DFT results

| Compound | Symmetry | Case | Functional | Result |
|---|---|---|---|---|
| MgCd4Se5 | I-4 | V on Mg's site | r2SCAN+rVV10 with HSE06 band edges | (+2/+1) thermodynamic transition level above the valence band edge 0.05 eV; (+2/+1) thermodynamic transition level below the conduction band edge 1.89 eV; (+1/0) thermodynamic transition level above the valence band edge 1.64 eV; (+1/0) thermodynamic transition level below the conduction band edge 0.30 eV |
| Ba6Ru3O14(0001) surface | P3 | top layer a half-occupied layer of O, then 3 Ba and, on the other side, top layer a half-occupied layer of O, then 3 O | r2SCAN meta-GGA | mean specific surface energy 0.47 J m⁻²; mean tensile surface stress τ (in-plane average) 0.2 N/m |
| HfRuSb(100) surface | F-43m | top layer a half-occupied layer of Ru, then HfSb | r2SCAN meta-GGA | isotropic surface stress f (tensile positive) 1.3 N/m |
| beta-Cu2P2O7(110) surface | C2/m | top layer O, then O and Cu, from the bulk band edges | HSE06 hybrid DFT | electron affinity (EA) 3.77 eV |